First-principles data

Compound; Space group; System; Functional; Ionisation energy [eV]
tetragonal Cd2ZnTe3; I-4m2, #119; (100) facet, t_film = 9.1 Å; DFT-PBE; 5.25